{"compound": "Hf2OSe", "space_group": "P6_3/mmc, hexagonal", "method": "SevenNet-0 (machine-learned potential)", "remark": "doubtful: it relaxed to a cell whose proportions differ from the given one's by over 8%; without LO-TO splitting", "highest-frequency Γ mode without LO–TO splitting [cm-1]": 386}
{"compound": "LaZrPd2Ge2", "space_group": "P-3m1, trigonal", "method": "SevenNet-0 (machine-learned potential)", "remark": "without LO-TO splitting", "highest-frequency Γ mode without LO–TO splitting [cm-1]": 187}
{"compound": "ZrZnAl2", "space_group": "P4/mmm, tetragonal", "method": "r2SCAN", "remark": "without LO-TO splitting", "highest-frequency Γ mode without LO–TO splitting [cm-1]": 334}
{"compound": "TiV2Rh9", "space_group": "P-3m1, trigonal", "method": "r2SCAN", "remark": "without LO-TO splitting", "highest-frequency Γ mode without LO–TO splitting [cm-1]": 274}
{"compound": "Sc2FeCuCo4C2", "space_group": "I4/mmm, tetragonal", "system": "P = 8 GPa", "method": "r2SCAN", "remark": "without LO-TO splitting", "highest-frequency Γ mode without LO–TO splitting [cm-1]": 743}
{"compound": "BaTa2O6", "space_group": "P4/mmm", "system": "on the lattice of SrTa2O6", "method": "SOGGA", "remark": "without LO-TO splitting", "highest-frequency Γ mode without LO–TO splitting [cm-1]": 937}
{"compound": "Sr2PtPd3", "space_group": "R-3m, rhombohedral", "system": "biaxial ε_∥ = -1.6%, (10-10) plane", "method": "r2SCAN", "remark": "without LO-TO splitting", "highest-frequency Γ mode without LO–TO splitting [cm-1]": 221}
{"compound": "K3InI4", "space_group": "I4/mmm", "system": "+3% uniaxial strain along [100], other dimensions held", "method": "r2SCAN", "remark": "without LO-TO splitting", "highest-frequency Γ mode without LO–TO splitting [cm-1]": 110}
{"compound": "BaAgAl2", "space_group": "R-3m", "method": "PBEsol", "remark": "without LO-TO splitting", "highest-frequency Γ mode without LO–TO splitting [cm-1]": 279}
{"compound": "Pd3PtAg2S6", "space_group": "P-3m1, trigonal", "method": "HSE06", "remark": "without LO-TO splitting", "highest-frequency Γ mode without LO–TO splitting [cm-1]": 353}
{"compound": "ScHf3N2S2", "space_group": "P3m1, trigonal", "method": "PBEsol", "remark": "without LO-TO splitting", "highest-frequency Γ mode without LO–TO splitting [cm-1]": 558}
{"compound": "FeB", "space_group": "P-6m2", "system": "+1.5% biaxial strain in the (11-20) plane", "method": "PBEsol", "remark": "without LO-TO splitting", "highest-frequency Γ mode without LO–TO splitting [cm-1]": 630}